[LAK on r²SCAN geometries] am-InGaZnO₄, O atom (bonded to 2 In and 1 Ga; 3.30 Å from the defect) at an O vacancy holding one H (charge -1; as H on metal; the missing O was bonded to 2 Ga and 1 Zn; nearest metals In at 2.0 Å, In at 2.1 Å, In at 2.4 Å, Ga at 2.8 Å and Ga at 3.5 Å) (remark: such values missed their lab check; a learned potential made the glass; it may ionize in a larger cell; metals trap two of the electrons, and in HSE06 such forms are almost never as stable as charge +1): ¹⁷O quadrupolar coupling constant C_Q = 4.87 MHz